Simulation summary

Within DFT-r2SCAN, orthorhombic Mg$_{2}$InSn$_{3}$ (space group Cmmm, #65) is found to have a root-mean-square Fermi velocity of 11.00 10⁵ m/s, a plasma frequency along a of 7.40 eV, a plasma frequency along b of 7.79 eV and a plasma frequency along c of 6.73 eV.

monoclinic Sc$_{8}$Se$_{3}$S$_{4}$(20-1) surface (space group C2/m, #12) was studied in DFT-r2SCAN, where its surface energy equals 0.6 J/m².